DFT results

| formula | symmetry | case | theory | remark | result |
|---|---|---|---|---|---|
| YAlSi | P-62m | - | DFT-r2SCAN | - | density of states within about 0.2 eV of the Fermi level 0.301 states/eV per atom |
| Cd<sub>4</sub>GeS<sub>5</sub> | I4/mmm | on the lattice of Cd4SnS5 | DFT-r2SCAN | - | density of states within about 0.2 eV of the Fermi level 0.035 states/eV per atom |
| GaCa<sub>2</sub>Ge | Amm2 | - | PBEsol+SOC | - | density of states within about 0.2 eV of the Fermi level 0.327 states/eV per atom; mean Fermi velocity 4.220 10⁵ m/s |
| ordered CGe<sub>0.4</sub>Si<sub>0.6</sub> | R3m | - | DFT (LDA) | - | density of states within about 0.2 eV of the Fermi level 0.231 states/eV per atom |
| CuCd<sub>3</sub> | Pmm2 | on the lattice of Ag3Cu | SOGGA | - | density of states within about 0.2 eV of the Fermi level 0.219 states/eV per atom |
| PdLiP | F-43m | - | WC | - | density of states within about 0.2 eV of the Fermi level 0.527 states/eV per atom; mean Fermi velocity 7.150 10⁵ m/s |
| YScCuAg | P4mm | on the lattice of YScAuAg | WC | - | density of states within about 0.2 eV of the Fermi level 0.742 states/eV per atom; mean Fermi velocity 3.929 10⁵ m/s |
| Mn<sub>2</sub>TiCrTa<sub>2</sub> | C2/m | on the lattice of Ta2CrMn2Co | DFT-r2SCAN | - | density of states within about 0.2 eV of the Fermi level 0.851 states/eV per atom |
| Bi<sub>2</sub>NiLa | P4/nmm | on the lattice of LaPdBi2 | rev-vdW-DF2 | - | density of states within about 0.2 eV of the Fermi level 0.738 states/eV per atom |
| GaZr<sub>6</sub>Si | Pm-3 | on the lattice of Nb6GaSi | DFT-PBEsol | - | density of states within about 0.2 eV of the Fermi level 1.199 states/eV per atom |
| Sn2C | I-4m2 | - | r²SCAN+rVV10 | - | density of states within about 0.2 eV of the Fermi level 0.329 states/eV per atom |
| Hf<sub>3</sub>CO<sub>2</sub> | Immm | -2% biaxial strain in the (001) plane | SCAN | - | density of states within about 0.2 eV of the Fermi level 0.258 states/eV per atom |
| Dy2CN2O2 | P-3m1 | - | DFT-r2SCAN | - | density of states within about 0.2 eV of the Fermi level 1.467 states/eV per atom; spin polarisation near the Fermi level -100 %; largest spin moment on one atom 4.830 μB |
| ZnTiLaGe<sub>2</sub> | I-4m2 | - | DFT-PBEsol | - | density of states within about 0.2 eV of the Fermi level 0.805 states/eV per atom; spin polarisation near the Fermi level 4.08 %; shear modulus (Hill average) 51.72 GPa; Young's modulus (Hill average) 130.5 GPa; elastic constant C11 150.3 GPa; elastic constant C12 69.72 GPa |
| GaMnSi | I4/mmm | +2% biaxial strain in the (001) plane | DFT-PBEsol | - | density of states within about 0.2 eV of the Fermi level 0.599 states/eV per atom; energy relative to the unstrained cell 9.272 meV/atom; mean in-plane stress, positive in tension 5.596 GPa |
| SnHgSr | P6<sub>3</sub>mc | -2% uniaxial strain along [0001] | DFT-HSE06 | - | density of states within about 0.2 eV of the Fermi level 0.076 states/eV per atom; energy relative to the unstrained cell 1.109 meV/atom; uniaxial stress, positive in tension -0.683 GPa |
| Ag<sub>4</sub>CaP<sub>2</sub> | Cmmm | +1.6% biaxial strain in the (001) plane, other dimensions held | DFT (LDA) | - | density of states within about 0.2 eV of the Fermi level 0.276 states/eV per atom |
| CdB | R-3m | - | DFT-HSE06 | - | density of states within about 0.2 eV of the Fermi level 0.204 states/eV per atom; mean Fermi velocity 10.37 10⁵ m/s |
| Mo<sub>3</sub>NbTa<sub>2</sub> | P4/mmm | - | DFT-PBEsol | - | density of states within about 0.2 eV of the Fermi level 0.601 states/eV per atom; shear modulus (Hill average) 90.63 GPa; Young's modulus (Hill average) 241.8 GPa; elastic constant C11 415.9 GPa; elastic constant C12 155.3 GPa; elastic constant C13 157.3 GPa |
| Pt<sub>2</sub>Nb | P6/mmm | at 12 GPa | DFT-HSE06 | - | density of states within about 0.2 eV of the Fermi level 0.896 states/eV per atom; mean Fermi velocity 5.615 10⁵ m/s |
| NbBTe | R-3m | - | HSE06+D3(BJ) | - | density of states within about 0.2 eV of the Fermi level 0.182 states/eV per atom; shear modulus (Hill average) 98.48 GPa; Young's modulus (Hill average) 227.7 GPa; elastic constant C11 326.0 GPa; elastic constant C12 56.83 GPa; elastic constant C13 32.87 GPa |
| AlFeMnMo | P4mm | - | DFT-PBEsol | - | density of states within about 0.2 eV of the Fermi level 0.453 states/eV per atom; mean Fermi velocity 2.516 10⁵ m/s |
| Al<sub>3</sub>La<sub>2</sub>Ge | P-6m2 | on the lattice of Sr2Al3Ge | revTPSS | - | density of states within about 0.2 eV of the Fermi level 0.483 states/eV per atom |
| Cd<sub>2</sub>B | P-3m1 | on the lattice of Mg2B | PBEsol+D3 | - | density of states within about 0.2 eV of the Fermi level 0.317 states/eV per atom |
| SnCu<sub>3</sub> | P6<sub>3</sub>/mmc | -2% biaxial strain in the (0001) plane | WC | doubtful | density of states within about 0.2 eV of the Fermi level 0.295 states/eV per atom |
| In<sub>2</sub>Sb | P6<sub>3</sub>/mmc | - | DFT-PBEsol | doubtful | density of states within about 0.2 eV of the Fermi level 0.344 states/eV per atom |
| PtScC<sub>2</sub> | P4/nmm | on the lattice of ScCoC2 | r²SCAN+rVV10 | - | density of states within about 0.2 eV of the Fermi level 0.199 states/eV per atom |
| MgHfCuZn | F-43m | - | optPBE-vdW | - | density of states within about 0.2 eV of the Fermi level 0.416 states/eV per atom; mean Fermi velocity 6.131 10⁵ m/s; shear modulus (Hill average) 47.92 GPa; Young's modulus (Hill average) 123.1 GPa; elastic constant C11 133.3 GPa; elastic constant C12 75.88 GPa |
| AlHf<sub>3</sub>N<sub>2</sub> | Immm | - | DFT-PBEsol | - | density of states within about 0.2 eV of the Fermi level 0.297 states/eV per atom |
| In<sub>2</sub>Y<sub>2</sub>S | R-3m | +2% biaxial strain in the (0001) plane | DFT-HSE06 | - | density of states within about 0.2 eV of the Fermi level 0.493 states/eV per atom; energy relative to the unstrained cell 5.284 meV/atom; mean in-plane stress, positive in tension 1.505 GPa |
| palladium monotelluride | R3m | - | DFT-PBEsol | - | density of states within about 0.2 eV of the Fermi level 0.440 states/eV per atom |
| AlAu<sub>2</sub>Sr | R-3m | - | HSE12s | - | density of states within about 0.2 eV of the Fermi level 0.391 states/eV per atom; mean Fermi velocity 8.679 10⁵ m/s |